First-principles data

With r2SCAN+rVV10, we obtain for the reaction OH* + OctPO3H2 → C8H18O3P* + H2O (OctPO3H2 = octylphosphonic acid) on amorphous SiO$_2$ with 4.1 OH/nm² (in-plane cell area 2.90 nm²) (remark: one patch of a glass that a learned potential made; the slab has a lower form) a d$_{TS}$(H–O) of the bond formed in the reaction of 1.17 angstrom, a d$_{TS}$(Si–O) of the bond formed in the reaction of 1.81 angstrom, an O–H separation at the saddle point for the bond that breaks of 1.23 angstrom, a Si–O separation at the saddle point for the bond that breaks of 1.77 angstrom, a lower bound on the imaginary frequency along the reaction coordinate at the transition state of 255 cm-1 and a ΔE$_{ZPE}$ of the transition state with respect to the isolated reactants of 0.03 eV.